Calculated properties

r2SCAN gives neutral V$_{Hf}$ in Ti$_{2}$HfCN$_{2}$ (space group P$\bar{3}$m1, trigonal) (24-atom cell, from the pure elements) an E$_{form}$ of 3.3 eV. PET-OMat-S (machine-learned potential) predicts that Ti$_{5}$NbN$_{6}$ (space group P$\bar{3}$m1, trigonal) has a Hill shear modulus of 144.6 GPa, an aggregate Young's modulus Y (VRH) of 369.2 GPa, a stiffness matrix element C11 of 458.0 GPa, a stiffness matrix element C12 of 169.7 GPa, a stiffness matrix element C13 of 198.5 GPa and a stiffness matrix element C33 of 432.4 GPa. PBE gives the (11-20) surface of Zn2SeS (space group P3m1) (7.8 Å film) an ionization energy of 5.9 eV. vdW-DF-C09 predicts that Sc$_{W}$ (next to 6 Se) in WSeTe (space group P$\bar{6}$m2, hexagonal) (1 in 8) (remark: doubtful) has a cell spin magnetic moment of 0.252 μB and a largest local magnetic moment (spin contribution) of 0.058 μB. PBE gives the orthorhombic PtSi(0 1 0) surface (space group Pnma, orthorhombic) (9.0 Å film) (remark: doubtful: it includes the strain energy of another functional's geometry) a surface energy γ of 1.5 J m⁻². PBEsol predicts that neutral antisite vanadium on the Mg sublattice (site 1 of 2) in Mg$_{2}$GaVP$_{4}$ (space group I$\bar{4}$, tetragonal) (32-atom cell) has a computed energy gap between occupied and unoccupied states of 0.000 eV. PBE predicts that the Ga$_{3}$As$_{2}$Sb(0 1 0) surface (space group Imm2, orthorhombic) (18.6 Å film) has an ionization energy of 4.5 eV. PBE gives the ordered Mg$_{0.5}$Cd$_{0.5}$S$_{0.5}$Se$_{0.5}$(11$\bar{2}$0) surface (space group P3m1, trigonal) (4.2 Å film) (remark: doubtful: it includes the strain energy of another functional's geometry) a surface energy γ of 0.3 J m⁻². rev-vdW-DF2 predicts that PbO (space group Pmn2$_{1}$, orthorhombic) has an a of 3.528 Å, a b of 6.056 Å, a theoretical density of 9.715 g/cm^3, a mean nearest-neighbour (NN) spacing of 2.250 Å and an average interlayer spacing of 6.056 Å. Measurements on PbO (tetragonal, P4/nmm) find a density of 9.43 g/cm³ (after shock compression). PBEsol predicts that a (001) thin film of Ni$_{2}$Cu$_{3}$ (about 13 Å thick ({110} on the underlying cubic axes), with Pt for the outermost Ni) has an E$_{vac}$ − E$_{F}$ of 5.5 eV. PBEsol predicts that the InAl$_{2}$Sb$_{3}$(1 0 0) surface (space group Imm2, orthorhombic) (4.4 Å film) has a computed energy gap of 1.3 eV. r²SCAN+rVV10 gives neutral V$_{Ta}$ in TaNbO$_{5}$ (space group C2/m, monoclinic) (28-atom cell, from the pure elements) (remark: doubtful: it includes the strain energy of another functional's geometry) an E$_{form}$ of 18.1 eV. PET-OMat-S (machine-learned potential) predicts that HfZrNbN$_{3}$ (space group I4mm, tetragonal) (remark: without LO-TO splitting) has a highest Γ-point phonon frequency of 551 cm^-1. PBE+D3(BJ) predicts that YTaSe6 (space group Pm) has an average interlayer spacing of 9.549 Å. PBE+D3(BJ) predicts that a two-dimensional structure of TaSSe (space group P6$_{3}$mc, hexagonal) (2 layers) has a cleavage energy E$_{cl}$ of 0.6 J m⁻². LDA predicts that neutral V$_{Ag}$ in AgScBr$_{4}$ (space group R$\bar{3}$m, rhombohedral) (24-atom cell) has a density of states N(E) averaged over approximately E$_{F}$ ± 0.4 eV of 0.829 states/eV per atom. vdW-DF-C09 predicts that the AuCrO$_{2}$(11$\bar{2}$0) surface (space group R$\bar{3}$m, rhombohedral) (7.6 Å film) has an ionization energy of 4.5 eV. SevenNet-0 (machine-learned potential) predicts that the rock-salt PbSe(0 0 1) surface (space group Fm$\bar{3}$m, cubic) (12.2 Å film) has a surface energy γ of 0.1 J m⁻². PBEsol predicts that the ZnSiCS(11$\bar{2}$0) surface (space group R3m, rhombohedral) (9.9 Å film) has an ionization energy of 5.0 eV. PBE predicts that YHfZrTi (space group Cm, monoclinic) has a density of states N(E) averaged over approximately E$_{F}$ ± 0.4 eV of 1.235 states/eV per atom and an excess enthalpy over a mechanical mixture of Pmm2 YHfZr$_{2}$ and Pmm2 YHfTi$_{2}$ of -1.050 meV/atom. PBEsol gives Te$_{I}$ in Na$_{3}$Cl$_{2}$I (space group P$\bar{3}$m1, trigonal) (1 in 4) (remark: doubtful: the moment doesn't fit the electron count, so bands are partly filled on this k-mesh) a cell spin magnetic moment of 0.778 μB and a largest local magnetic moment (spin contribution) of 0.351 μB. PBEsol predicts that the perovskite BaZrS$_{3}$(0 0 1) surface (6.9 Å film) has a surface energy γ of 0.5 J m⁻². PBE predicts that the Ga$_{3}$AsSb$_{2}$(11$\bar{2}$0) surface (space group P3m1, trigonal) (8.6 Å film) has a surface energy γ of 0.4 J m⁻². PET-OMAD-S (machine-learned potential) predicts that neutral Sn$_{Ge}$ (next to 1 Ge and 3 Sn) in ordered Sn$_{0.25}$Ge$_{0.75}$ (space group P6$_{3}$mc, hexagonal) (32-atom cell, Ge-rich) has an E$_{form}$ of 0.2 eV.